DFT results

Interstitial potassium (Kᵢ) in beta-trisilicon tetranitride in P6₃/m was studied in DD-RSH-CAM (remark: this charge state isn't settled), where its shortest K–N bond length, q = -1 equals 2.48 angstrom.